First-principles data

crystal  symmetry  system  theory  remark  rigid ΔW_sep per O atom (doped minus pure crystal) [eV]  maximum traction under rigid separation (estimated at the r2SCAN peak-traction opening) [GPa]  relative change in cohesive strength vs. the pure crystal (estimated at the r2SCAN peak-stress separation) [%]
Ir  Fm-3m  cleavage through a sheet of interstitial O in the (111) plane, 3.91 O per nm² or 1 per 4 primitive cells of the plane, neutral cell, cut between atomic planes 2.22 Å apart  r2SCAN+rVV10 on r2SCAN geometries  not checked against measurements  -2.88  32.6  -27.8